Calculated properties

r2SCAN meta-GGA predicts that tetragonal Al2RuTiW [I4mm] (-1% uniaxial deformation along [100]) has an electronic density of states near the Fermi level (within about 0.2 eV) of 0.666 states/eV per atom and a σ_uniaxial (tensile > 0) of -0.875 GPa.